rhombohedral Ga9Ni3Y in R32 by r²SCAN+U => net spin moment 0.0 μB per atom
rhombohedral Cu4NaS3 in R-3m by DFT (r2SCAN) => net spin moment 0.0 μB per atom